{"formula": "BiTiNbO6", "sg": "Pna21", "case": "(110) surface, against: TiO2", "xc": "band alignment (HSE06, as a correction to r²SCAN+rVV10)", "remark": "about 0.7 eV more on a face of like energy", "HSE06 hole injection barrier from rutile TiO2 [eV]": -2.02, "min(CBO, VBO) with respect to rutile TiO2 (HSE06) [eV]": -2.02}